Calculated properties

DFT (PBEsol) gives Rh substituting for Ti in gamma-TiAl (P4/mmm) (1 in 16) an electronic density of states near the Fermi level (within about 0.4 eV) of 0.884 states/eV per atom.

r2SCAN meta-GGA gives Ta4NbAu (Amm2) a mean Ta–neighbor distance (8 nearest neighbors) of 2.845 Å.

SG4 gives a neutral N interstitial in BaPtPd2Ga4 (R-3m) (32-atom cell, from the pure elements) (remark: doubtful: it includes the strain energy of another functional's geometry) a formation energy E_f of 0.92 eV.

SCAN+rVV10 gives pyrochlore gadolinium titanate a maximum site-projected spin moment of 6.825 μB. In experiments on it, the ordered moment is 1.9 μB (pyrochlore, for Gd, 0.25 K, less ordered Gd sublattice (1/4 of sites), 4-k model, neutron diffraction).

DFT (PBEsol) gives the (101) face of tetragonal V₅Si₃ (pentavanadium trisilicide) (I4/mcm, No. 140) (4.2 Å film) an E_vac − E_F of 4.42 eV.

HSE06 hybrid DFT gives a neutral N interstitial in La3Sb (Pm-3m) (32-atom cell) an electronic density of states near the Fermi level (within about 0.4 eV) of 0.937 states/eV per atom.

BEEF-vdW gives neutral interstitial N in cubic Sc-Ta-Fe compound ScTaFe₄ (F4̄3m, No. 216) (24-atom cell, from the pure elements) (remark: doubtful: it includes the strain energy of another functional's geometry) a formation energy E_f of 0.00 eV.

r2SCAN meta-GGA gives a neutral Sr vacancy in hexagonal strontium cobalt copper phosphide (Sr₂CoCuP₂) (P6̄m2, No. 187) (24-atom cell) an average outward relaxation of the first-neighbor shell around the defect of 0.002 Å and a maximum atomic displacement in the host lattice of 0.127 Å.

r2SCAN+SOC predicts that tetragonal Hf-Pt-Au compound HfPt₂Au (P4/mmm, No. 123) has a mean atomic volume of 17.0 Å³ per atom.

HSE06 hybrid DFT predicts that a Bi-on-Zr substitution (8-fold site) in D88 Zr₅Si₃ (1 in 20) has an electronic density of states near the Fermi level (within about 0.4 eV) of 0.402 states/eV per atom.

HSE06 hybrid DFT gives the (100) face of tetragonal francium potassium chromium oxide (FrK₂CrO₄) (I4̄2m, No. 121) (9.6 Å film) (remark: doubtful: it includes the strain energy of another functional's geometry) a specific surface energy of 0.34 J m⁻².

HISS predicts that a Ru-on-Hf substitution in cotunnite hafnium oxide (Pnma, No. 62) (1 in 8) has a calculated largest energy gap near the Fermi level of 3.399 eV, a calculated ε(lowest unoccupied) − ε(highest occupied) of 3.399 eV and a total spin moment per cell of 2 μB. When HfO2 (phase not stated) is measured, the band gap is 6.0 eV (gate dielectric).

DFT (PBEsol) predicts that a Cu-on-Co substitution in monoclinic Li₂CoGeS₄ (Pc, No. 7) (1 in 4) has a calculated largest energy gap near the Fermi level of 0.254 eV and a calculated ε(lowest unoccupied) − ε(highest occupied) of 0.000 eV.

DFT (PBEsol) gives the (010) face of orthorhombic Cu₃GeO₄ (Pmn2₁, No. 31) (10.9 Å film) a spin polarization around the Fermi energy of -57.64 % and a maximum site-projected spin moment of 0.321 μB.

PET-OMat-S (machine-learned potential) predicts that monoclinic Ga₄AlN₃P₂ (C2, No. 5) has a lowest zone-centre optic mode frequency (negative when imaginary) of 137.9 cm-1.

TPSSh predicts that a neutral Cs vacancy in monoclinic CsAsH₂ (Cm, No. 8) (48-atom cell) has a total spin moment per cell of 1 μB and a maximum site-projected spin moment of 0.063 μB.